When a vacancy of O next to a vacancy of Zr in monoclinic ZrO2 (P21/c) (charge -1, spin 1/2, on the O site with 3 Zr at a mean 2.09 Å, about C1 symmetry, nucleus: Zr with 7 O at 2.02 to 2.29 Å, 2.15 Å from the atom with the most spin) is calculated with HSE06 (remark: this charge is never the stable one; the isotropic part lacks core polarization), the b(⁹¹Zr) (axial hf coupling, A∥ = a + 2b) is 0.82 MHz.